r2SCAN run on non-crystalline InGaZnO4, Ga atom (with a share of the trapped electrons; neighbours O at 1.84, 1.97 and 2.02 Å; nearest metal Zn at 2.58 Å; 1.48 Å from the defect) at an O vacancy holding one H (charge -1; as H on metal; the missing O was bonded to 1 In and 2 Ga; nearest metals Ga at 1.5 Å, Zn at 1.6 Å, Zn at 2.3 Å, Ga at 2.5 Å and Ga at 3.0 Å) (remark: a learned potential made the glass; metals trap two of the electrons, and in HSE06 such forms are almost never as stable as charge +1) finished: sphere-projected s population difference for the same atom (defective minus defect-free) = 0.13